First-principles data

Pt<sub>4</sub>CuSe<sub>8</sub> in No. 166, S<sub>Se</sub> defect (3-fold site), sublattice concentration 1/16 by r2SCAN (remark: doubtful: the k-mesh, or the interpolation on it, may be too coarse) => average DOS within approximately ±0.4 eV of the Fermi level 0.252 states/eV per atom
monoclinic tungsten diphosphide, C<sub>i</sub>[0] defect, 36-atom supercell by r2SCAN => average DOS within approximately ±0.4 eV of the Fermi level 0.272 states/eV per atom
Cs<sub>4</sub>Mg<sub>2</sub>Pb<sub>2</sub>AsP<sub>3</sub> in No. 42 by PET-MAD-S 1.6 (machine-learned potential) => ΔE<sub>f</sub> -0.48 eV per atom
NbW8, (100) film, about 10 Å thick, with Ta for the outermost W by PBEsol (remark: doubtful) => average DOS within approximately ±0.2 eV of the Fermi level 0.775 states/eV per atom
TaNb<sub>3</sub>Ga<sub>2</sub> in No. 38 by PBEsol+DMFT => max. long-lived d moment (PM state) 0.152 μ_B, largest instantaneous d-electron local moment 1.738 μ_B, quasiparticle mass renormalisation 1.090
ZnC in No. 194, Ga<sub>Zn</sub> defect, x_Ga = 25% by HISS => average DOS within approximately ±0.4 eV of the Fermi level 0.141 states/eV per atom
ZrCoCu<sub>2</sub> (1 0 0) surface in No. 139, 7.2 Å thick film by HSE06 => calculated energy gap 0.00 eV
In<sub>7</sub>As<sub>3</sub>Sb<sub>4</sub> in No. 8, V<sub>In</sub>[0] defect (site 4 of 7), 42 atoms per supercell, pure elements as reference by MACE-MPA-0 (machine-learned potential) => energy of formation 1.11 eV
HfZr<sub>2</sub>Cu in No. 123, vanadium at the Hf position, sublattice concentration 1/8 by r2SCAN+D3(BJ)-ATM => energy of substitution 0.93 eV
CrRh<sub>4</sub>Ga<sub>3</sub> in No. 166, V<sub>Rh</sub>[0] defect (14-fold site), 32 atoms per supercell, pure elements as reference by PET-OMat-S (machine-learned potential) => energy of formation 1.48 eV
elpasolite-type K<sub>2</sub>LiFeF<sub>6</sub> in No. 225 by PBEsol+DMFT => max. long-lived d moment (PM state) 4.802 μ_B, largest instantaneous d-electron local moment 4.820 μ_B
LiCa<sub>2</sub>NSe in No. 123, V<sub>N</sub>[0] defect, 40 atoms per supercell, pure elements as reference by SevenNet-l3i5+D3(BJ) (machine-learned potential) => energy of formation 3.36 eV
Ta<sub>5</sub>Pt (0 1 0) surface in No. 65, 6.7 Å thick film by r2SCAN => E<sub>vac</sub> − E<sub>F</sub> 4.69 eV
nickel diselenite (NiSe<sub>2</sub>O<sub>5</sub>) in No. 15, V<sub>O</sub>[0] defect (site 2 of 3), 32 atoms per supercell, pure elements as reference by r2SCAN+rVV10 => energy of formation 2.93 eV
copper iron selenide (CuFeSe<sub>2</sub>) in No. 111 by HSE06 => calculated largest energy gap near the Fermi level 1.321 eV, calculated E<sub>LUMO</sub> − E<sub>HOMO</sub> 1.321 eV, maximum local spin moment 3.705 μ_B
La<sub>6</sub>ZrO<sub>12</sub> in No. 148, V<sub>O</sub>[0] defect (next to 4 La), 38-atom supercell by r2SCAN => average nearest-neighbor outward relaxation at the defect site 0.173 angstrom, largest displacement magnitude among host-lattice atoms 0.248 angstrom
BaMoWO<sub>6</sub> in No. 149 by r2SCAN+rVV10 => calculated energy gap 0.00 eV
TiNb2Ru4Al in R-3m, neutral Ti-on-Nb antisite, 32-atom cell, from the pure elements by PBEsol => energy of formation -1.17 eV
calcium hexafluoroplatinate (CaPtF<sub>6</sub>) in No. 148, Lu<sub>Ca</sub> defect, sublattice concentration 1/4 by PBEsol => energy of substitution -0.56 eV
Sc<sub>2</sub>MoO<sub>6</sub> in No. 136 by r2SCAN (remark: doubtful: two programs disagree under PBEsol) => conduction-band effective mass 3.41 m0
InGa<sub>2</sub>P<sub>2</sub>Sb (0 1 0) surface in No. 44, 10.3 Å thick film by PET-MAD-S 1.6+D3(BJ) (machine-learned potential) => E<sub>surf</sub> 0.78 J m-2
Ta<sub>2</sub>MnAu<sub>9</sub> in No. 123 by r2SCAN => lattice parameter a 4.137 angstrom, lattice parameter c 12.34 angstrom, ρ 17.22 g/cc, avg. NN distance r<sub>NN</sub> 2.899 angstrom, mean separation ⟨d⟩ between tantalum and its 12 closest neighbors 2.917 angstrom
Y<sub>2</sub>Sc<sub>2</sub>CSb<sub>2</sub> (1 0 0) surface in No. 139, 4.4 Å thick film by r2SCAN => E<sub>vac</sub> − E<sub>F</sub> 3.24 eV
La<sub>6</sub>Ir<sub>2</sub>CoAu in No. 146, Pt<sub>Ir</sub> defect (next to 1 Co and 6 La), sublattice concentration 1/6 by mBEEF => average DOS within approximately ±0.4 eV of the Fermi level 0.835 states/eV per atom